Calculated properties

Crystal, Case, Theory, Remark, "IE of occupied level 6, numbered from the top with degenerate levels merged [eV]", "IE of occupied level 7, numbered from the top with degenerate levels merged [eV]"
gaseous BMe(AsH3), name: (arsine)(methyl)boron, G0W0@ωB97X-D3(BJ)//ωB97X-D3(BJ), not checked against measurements; a ground state's spin is unsure, 20.5, 23.4